Calculated properties

* Bi2 Ge1 Sb2 Te7 (P-3m1, No. 164), neutral bismuth antisite on the antimony site, 36-atom host supercell: rev-vdW-DF2 mean outward shift of the defect site's first shell of neighbours 0.046 Å, largest shift of a host atom 0.068 Å
* LiAuSn2 (P-3m1), (10-10) surface, 11.3 Å film: GGA-PBEsol surface energy 0.71 J/m²
* Cr1 Si4 W1 (Cmmm, No. 65): GGA-PBE (remark: without LO-TO splitting) highest zone-center phonon 452 cm⁻¹
* Ni1 Si1 V1(110) surface (F-43m, No. 216), 9.6 Å thick: MACE-MPA-0 (machine-learned potential) surface energy 1.94 J/m²